DFT results

HISS run on wurtzite GaN, pair made of a Fe-on-Ga substitution and a native N interstitial, total magnetic moment 4 μB for q = +2 and 3 μB for q = +1 (remark: may be a broken-symmetry spin state; such barriers missed their lab check, and real ones can be far lower) finished: height of the crossing point above the initial-state minimum in the configuration coordinate diagram, hole capture at q = +1 = 0.08 eV, Marcus-theory energy barrier to hole capture, initial charge +1 = 0.09 eV
DD-r2SCAN run on bixbyite In2O3 (Ia-3), N on O's site next to interstitial H, net spin 0 μB at charge +2 and 1 μB at charge +1, in a metastable form at charge +2 (remark: one charge is never the lowest (negative U); a lower electronic state was found; one vibration describes it poorly; the host also self-traps holes; such barriers missed their lab check, and real ones can be far lower) finished: height of the crossing point above the initial-state minimum in the configuration coordinate diagram, hole capture at q = +1 = 0.27 eV
HISS run on monoclinic O2Zr (P21/c), F-on-O substitution, O site with 3 Zr ligands, mean bond length 2.09 Å, net spin moment 0 μB when the charge is +1 and 1 μB when it is 0 (remark: from an extrapolated curve; such barriers missed their lab check, and real ones can be far lower) finished: classical electron capture barrier at charge +1 from the configuration coordinate diagram = 0.08 eV, electron capture barrier from Marcus theory (initial charge state +1) = 0.10 eV
DD-r2SCAN run on rock-salt MgO, Sc-on-Mg substitution, total magnetic moment 0 μB for q = +1 and 1 μB for q = 0 (remark: the carrier changes its orbital on the way; from an extrapolated curve; such barriers missed their lab check, and real ones can be far lower) finished: classical electron capture barrier at charge +1 from the configuration coordinate diagram = 0.00 eV
HSE run on corundum (Al2O3), F-on-O substitution, total magnetic moment 1 μB for q = 0 and 0 μB for q = -1 (remark: one charge is never the lowest (negative U); it has rearranged away from the named sites; one vibration describes it poorly; from an extrapolated curve; such barriers missed their lab check, and real ones can be far lower) finished: classical electron capture barrier at charge 0 from the configuration coordinate diagram = 0.24 eV, electron capture barrier from Marcus theory (initial charge state 0) = 0.15 eV, Marcus-theory energy barrier to hole capture, initial charge -1 = 2.35 eV
DD-r2SCAN run on β-N4Si3, pair made of a H interstitial defect and a H interstitial defect, M_tot = 1 μ_B at q = -1, M_tot = 0 μ_B at q = -2, metastable state at q = -1 (remark: one charge is never the lowest (negative U); the pair isn't bound at some charges; such barriers missed their lab check, and real ones can be far lower) finished: classical electron capture barrier at charge -1 from the configuration coordinate diagram = 0.52 eV, electron capture barrier from Marcus theory (initial charge state -1) = 1.03 eV
r²SCAN run on cubic Y2O3 (Ia-3), N on O's site, net spin 1 μB at charge 0 and 0 μB at charge -1 (remark: the host also self-traps holes; such barriers missed their lab check, and real ones can be far lower) finished: height of the crossing point above the initial-state minimum in the configuration coordinate diagram, hole capture at q = -1 = 0.18 eV, Marcus-theory energy barrier to hole capture, initial charge -1 = 0.13 eV
HISS run on 4H-CSi, pair made of a C-on-Si antisite defect and a Si vacancy, at two h-type Si lattice sites, spin moment 1 μB in the +1 charge state and 0 μB in the 0 charge state (remark: the same atoms are lower as another defect; may be a broken-symmetry spin state; the spin is unsure; the carrier changes its orbital on the way; such barriers missed their lab check, and real ones can be far lower) finished: height of the crossing point above the initial-state minimum in the configuration coordinate diagram, hole capture at q = 0 = 0.00 eV
DD-r2SCAN run on sinoite (N2OSi2), P-on-Si substitution, total magnetic moment 1 μB for q = 0 and 0 μB for q = -1 (remark: one charge is never the lowest (negative U); it has rearranged away from the named sites; one vibration describes it poorly; such barriers missed their lab check, and real ones can be far lower) finished: classical electron capture barrier at charge 0 from the configuration coordinate diagram = 0.17 eV, electron capture barrier from Marcus theory (initial charge state 0) = 0.02 eV, Marcus-theory energy barrier to hole capture, initial charge -1 = 0.42 eV
HISS run on monoclinic HfO2 (P21/c), W interstitial defect, total magnetic moment 0 μB for q = +4 and 1 μB for q = +3 (remark: the spin is unsure; a lower electronic state was found; an unsure charge correction; the host also self-traps holes; such barriers missed their lab check, and real ones can be far lower) finished: height of the crossing point above the initial-state minimum in the configuration coordinate diagram, hole capture at q = +3 = 0.88 eV, Marcus-theory energy barrier to hole capture, initial charge +3 = 0.82 eV
HISS run on 3C-GaP, native Ga interstitial, M_tot = 1 μ_B at q = +2, M_tot = 0 μ_B at q = +1, metastable state at q = +1 (remark: such barriers missed their lab check, and real ones can be far lower) finished: height of the crossing point above the initial-state minimum in the configuration coordinate diagram, hole capture at q = +1 = 0.77 eV, Marcus-theory energy barrier to hole capture, initial charge +1 = 0.94 eV
HSE run on tetragonal O3SrTi (I4/mcm), Tc-on-Ti substitution, total magnetic moment 0 μB for q = +3 and 1 μB for q = +2 (remark: the carrier changes its orbital on the way; depends on the cell's size; may include a distortion of the host itself; from an extrapolated curve; such barriers missed their lab check, and real ones can be far lower) finished: classical electron capture barrier at charge +3 from the configuration coordinate diagram = 0.50 eV